DFT results

- polar orthorhombic (Pca21) ZrO2 with In on 12.5% of the cation sites and Nb on 12.5% of the cation sites, stress-free, one quasi-random Zr24In4Nb4O64 cell, uniform polarization reversal through the tetragonal structure: HSE06 on r2SCAN+rVV10 geometries (remark: not checked against measurements) switching barrier 31.7 meV per formula unit
- polar o-ZrO<sub>2</sub> with 6.25% of the cations replaced by Ce, (001) thin film, in-plane biaxial strain -3%, one Zr<sub>30</sub>Ce<sub>2</sub>O<sub>64</sub> quasirandom supercell, homogeneous ferroelectric switching along the polar/spacer layer-exchange path: PBEsol (remark: not checked against measurements) switching barrier 30.1 meV per formula unit, energy of the reversed state relative to the start, with the dopants left in place 0.0 meV per formula unit, spontaneous polarization (half the charge switched along c) 60.5 μC/cm²
- lithium- and gallium-codoped wurtzite ZnO, with 4.17% and 4.17% of cation sites occupied, respectively, zero stress, single Zn<sub>44</sub>Li<sub>2</sub>Ga<sub>2</sub>O<sub>48</sub> SQS, lowest-energy unconstrained switching path found, 48 f.u. reversed: HSE06 on r2SCAN+rVV10 geometries (remark: not checked against measurements) switching barrier 51.0 meV per formula unit
- polar o-HfO<sub>2</sub> with 50% of the cations replaced by Zr, σ = 0, Hf<sub>16</sub>Zr<sub>16</sub>O<sub>64</sub> SQS (one configuration), homogeneous P reversal through Pbcm, O anions traversing the metal planes: LDA (remark: not checked against measurements) switching barrier 148.1 meV per formula unit, energy of the reversed state relative to the start, with the dopants left in place 0.0 meV per formula unit, spontaneous polarization (half the charge switched along c) 66.7 μC/cm²